DFT results

We ran RPBE//r2SCAN+rVV10 on the reaction Zr(NMe2)2* + F* + Ga(NMe2)3(g) → Zr(NMe2)3* + GaF(NMe2)2(g) at the added Zr atom (originally bonded to 6 F) on β-ZrF4(100) with one extra ZrF4 unit (1.54 nm² cell) (remark: not checked against measurements; a state may be metastable) and found that its reaction energy of the ligand's uptake is 0.19 eV. We ran HSE06-D3(BJ)//r2SCAN+rVV10 on the reaction Zr* + NH3(g) → Zr(NH3)* at a top Zr atom (originally bonded to 6 F) on amorphous ZrF4 model (1.39 nm² cell) (remark: not checked against measurements; one site of one small amorphous model) and found that its reaction energy of the ligand's uptake is -1.57 eV.